* Ti3NiSi4 in Pm: GGA-PBEsol mean distance from the Ni site to its 7 nearest neighbours 2.447 Å